Simulation summary

Calculations on a N–vacancy defect pair (N_O–Va_O) in rutile germanium(IV) oxide [P4₂/mnm] (charge 0, spin 1/2, about C2v symmetry, nucleus: O with 3 Ge at 1.88 to 1.92 Å, 3.52 Å from the atom with the most spin, mean of 2 alike) with DFT-HSE06 (remark: this charge is never the stable one) yield a ¹⁷O isotropic hyperfine coupling constant of -29.4 MHz, an anisotropic part b of the ¹⁷O hyperfine interaction (A∥ = a_iso + 2b) of -2.67 MHz, a ¹⁷O nuclear quadrupole coupling e²Qq/h of 8.56 MHz, a η_Q of 0.09, a spin density integrated over the atom's Voronoi cell of 0.020 electrons and a local s-channel spin population (PAW-sphere projection) of 0.003 electrons.

With DFT-HSE06, we obtain for C on O's site next to F on O's site in HfO2 [Pca21] (charge 0, spin 1/2, on the O site with 3 Hf at a mean 2.10 Å and the O site with 4 Hf at a mean 2.18 Å, about C1 symmetry, nucleus: O with 4 Hf at 2.14 to 2.25 Å, 2.53 Å from the atom with the most spin) (remark: this charge is never the stable one; the electron may be partly the host's own) a ¹⁷O isotropic hyperfine coupling constant of -29.3 MHz, an anisotropic part b of the ¹⁷O hyperfine interaction (A∥ = a_iso + 2b) of -9.76 MHz, a spin density integrated over the atom's Voronoi cell of 0.063 electrons, a local s-channel spin population (PAW-sphere projection) of 0.004 electrons and an atomic p spin population ρ_p (PAW sphere) of 0.046 electrons.